DFT results

compound & space group & method & result \\
\hline
Cu4Sr3Ge4 & Immm, no. 71 & r²SCAN & bare plasma frequency ωpl 3.89 eV; vF,rms 5.50 ×10⁵ m/s; interconnect figure of merit ρλ 18.4 ×10⁻¹⁶ Ω m²; min. plasma freq. 3.19 eV; ωp,max 4.39 eV; best-axis ρλ 14.9 ×10⁻¹⁶ Ω m² \\
Ga9Rh2Sr & P6/mmm, no. 191 & r²SCAN & closest Rh–Ga contact distance 2.33 Å; closest Sr–Ga contact distance 3.46 Å \\